{"formula": "Cu2GeTe3", "sg": "Cc, #9", "xc": "r2SCAN", "lattice constant a [Å]": 7.312, "lattice constant b [Å]": 12.69, "lattice constant c [Å]": 7.353}
{"formula": "In6AlPAs6", "sg": "Imm2, #44", "case": "S at the As position (site 3 of 3), sublattice concentration 1/12", "xc": "r2SCAN", "lattice constant a [Å]": 4.244, "lattice constant b [Å]": 30.00, "lattice constant c [Å]": 6.010, "mean distance from the doped site to its 4 nearest neighbours [Å]": 2.649, "change in volume per atom [%]": 0.554}
{"formula": "Ga5Al2As4Sb3", "sg": "Cm", "case": "Te substituting for As (site 4 of 4), 1 in 12", "xc": "r2SCAN", "lattice constant a [Å]": 7.273, "lattice constant b [Å]": 4.195, "lattice constant c [Å]": 23.89, "mean distance from the doped site to its 4 nearest neighbours [Å]": 2.758, "change in volume per atom [%]": 1.743}
{"formula": "Co13Au2Ni12", "sg": "I4/mmm, #139", "case": "distant pair", "xc": "r2SCAN", "lattice constant a [Å]": 7.495, "lattice constant c [Å]": 10.73, "shortest distance between the two Au atoms [Å]": 3.524}
{"formula": "CaScNi2Al4", "sg": "Amm2", "xc": "r2SCAN", "lattice constant a [Å]": 6.886, "lattice constant b [Å]": 4.014, "lattice constant c [Å]": 9.803}
{"formula": "NiHfP2", "sg": "P4/nmm, #129", "case": "Co at the Ni position, sublattice concentration 1/8", "xc": "r2SCAN", "lattice constant a [Å]": 3.575, "lattice constant c [Å]": 8.857, "mean distance from the doped site to its 8 nearest neighbours [Å]": 2.398, "change in volume per atom [%]": 0.051}
{"formula": "L12 VPt3", "case": "Ga at the vanadium position, sublattice concentration 1/8", "xc": "r2SCAN", "lattice constant a [Å]": 3.902, "mean distance from the doped site to its 12 nearest neighbours [Å]": 2.781, "change in volume per atom [%]": 0.038}
{"formula": "NiCu3Al2", "sg": "P3m1, #156", "xc": "PBEsol", "lattice constant a [Å]": 2.657, "lattice constant c [Å]": 24.32}
{"formula": "Hf6CuZn5", "sg": "C2/m, #12", "xc": "r2SCAN", "lattice constant a [Å]": 8.017, "lattice constant b [Å]": 13.87, "lattice constant c [Å]": 4.622}
{"formula": "Y3ScO", "sg": "R-3m, #166", "case": "C at the O position, sublattice concentration 1/7", "xc": "r2SCAN", "lattice constant a [Å]": 6.926, "lattice constant c [Å]": 8.477, "mean distance from the doped site to its 6 nearest neighbours [Å]": 2.472, "change in volume per atom [%]": 1.263}
{"formula": "MgHgZn2Se4", "sg": "I-42m, #121", "case": "Ag at the Zn position, sublattice concentration 1/8", "xc": "r2SCAN", "lattice constant a [Å]": 5.814, "lattice constant c [Å]": 12.01, "mean distance from the doped site to its 4 nearest neighbours [Å]": 2.603, "change in volume per atom [%]": 0.864}
{"formula": "Rh2PdSi2", "sg": "P4/mbm, #127", "xc": "PBEsol", "lattice constant a [Å]": 6.898, "lattice constant c [Å]": 2.777}
{"formula": "Sr3Zn2Sn2", "sg": "C2/m", "case": "Y substituting for Sr (12-fold site), 1 in 15", "xc": "r2SCAN", "lattice constant a [Å]": 6.655, "lattice constant b [Å]": 19.29, "lattice constant c [Å]": 4.589, "mean distance from the doped site to its 12 nearest neighbours [Å]": 3.469, "change in volume per atom [%]": -1.601}
{"formula": "Ru2ZnAl3", "sg": "P4/mmm, #123", "xc": "r2SCAN", "lattice constant a [Å]": 3.104, "lattice constant c [Å]": 8.499, "density [g/cm³]": 7.066, "mean distance to the nearest neighbour [Å]": 2.566, "shortest distance between two atoms [Å]": 2.518}
{"formula": "RbKAu2S2", "sg": "Amm2, #38", "case": "P at the S position (6-fold site), sublattice concentration 1/8", "xc": "HSE06", "lattice constant a [Å]": 6.981, "lattice constant b [Å]": 6.592, "lattice constant c [Å]": 7.989, "mean distance from the doped site to its 2 nearest neighbours [Å]": 2.298, "change in volume per atom [%]": 0.580}
{"formula": "Y2Ga2Se", "sg": "R-3m, #166", "xc": "r2SCAN", "lattice constant a [Å]": 4.111, "lattice constant c [Å]": 22.87, "density [g/cm³]": 5.898, "mean distance to the nearest neighbour [Å]": 2.749, "shortest distance between two atoms [Å]": 2.449}
{"formula": "AlB2", "sg": "P6/mmm", "case": "Ge substituting for Al, 1 in 8", "xc": "r2SCAN", "lattice constant a [Å]": 3.006, "lattice constant c [Å]": 3.336, "mean distance from the doped site to its 12 nearest neighbours [Å]": 2.457, "change in volume per atom [%]": 2.979}
{"formula": "ZrTaCr2O8", "sg": "Cmmm, #65", "case": "S at the O position (next to 2 Cr and 1 Ta), sublattice concentration 1/16", "xc": "r2SCAN", "lattice constant a [Å]": 6.527, "lattice constant b [Å]": 6.798, "lattice constant c [Å]": 6.217, "mean distance from the doped site to its 3 nearest neighbours [Å]": 2.298, "change in volume per atom [%]": 4.691}
{"formula": "SnGeO4", "sg": "Cmmm, #65", "case": "Al at the Sn position, 12.5% Al substitution", "xc": "r2SCAN", "lattice constant a [Å]": 6.397, "lattice constant b [Å]": 6.526, "lattice constant c [Å]": 3.019, "mean distance from the doped site to its 6 nearest neighbours [Å]": 1.931, "change in volume per atom [%]": -1.568}
{"formula": "Hg3Zn5S3Se5", "sg": "P3m1, #156", "xc": "HSE06", "lattice constant a [Å]": 4.078, "lattice constant c [Å]": 26.86}
{"formula": "Nb3MoRu", "sg": "C2/c, #15", "xc": "r2SCAN", "lattice constant a [Å]": 4.526, "lattice constant b [Å]": 16.21, "lattice constant c [Å]": 4.517}
{"formula": "Pt4Zn3Al", "sg": "C2/m", "xc": "PBEsol", "lattice constant a [Å]": 5.655, "lattice constant b [Å]": 5.658, "lattice constant c [Å]": 7.558}
{"formula": "RbKPdC2", "sg": "P3m1, #156", "case": "N at the C position (site 2 of 2), sublattice concentration 1/12", "xc": "r2SCAN", "lattice constant a [Å]": 5.282, "lattice constant c [Å]": 5.240, "mean distance from the doped site to its nearest neighbour [Å]": 1.202, "change in volume per atom [%]": 0.373}
{"formula": "Nb5V3C3N5", "sg": "P3m1, #156", "case": "Hf at the Nb position (site 1 of 5), 20% Hf substitution", "xc": "r2SCAN", "lattice constant a [Å]": 2.940, "lattice constant c [Å]": 22.26, "mean distance from the doped site to its 6 nearest neighbours [Å]": 2.269, "change in volume per atom [%]": 1.368}